{"compound": "perovskite SrTiO3", "system": "(001) film at +1% biaxial strain, space group Ima2", "method": "HSE06 on r2SCAN+rVV10 geometries", "remark": "not checked against measurements", "computed band gap [eV]": 3.62}